Simulation summary

1. Heusler MnCo2Sn, +3% biaxial strain in the (001) plane, other dimensions held: PET-OMat-S (machine-learned potential) strain energy 25.15 meV atom⁻¹, average in-plane normal stress (+ tensile, − compressive) 9.262 GPa